formula	space group	theory	remark	energy of mixing from Sn3N4 and Ge3N4 in the P63/m structure [meV/atom]
SnGe₅N₈	Pm	DFT (PBE)	doubtful: it includes the strain energy of another functional's geometry	38.11
SnGe₂N₄	P2₁/m	DFT (LDA)	doubtful: it includes the strain energy of another functional's geometry	35.73